Calculated properties

We ran r2SCAN meta-GGA on O on As's site next to interstitial H in zinc-blende AlAs in F-43m (charge +2, atom: As with 4 Al at 2.40 to 2.53 Å, 2.9 Å from the defect) and found that its ground-state Bader charge of As is -1.99 e and its change in As Bader charge relative to the perfect crystal is 0.00 e.
When a surface As atom (bonded to H and 3 Ga; 0.6 Å below the adsorbate-free surface's top heavy atom) beside the adsorbed product of the step N2H4 → NHNH2* + H* (N2H4 dissociates at a bond to H) on clean (110)-oriented GaAs surface (surface coverage 0.74 nm⁻²) is calculated with r2SCAN on r2SCAN+rVV10 geometries (remark: the product may have lower forms), the ground-state Bader charge of As is -0.30 e and the q_Bader(As) with the core hole (hole charge included) is -0.38 e.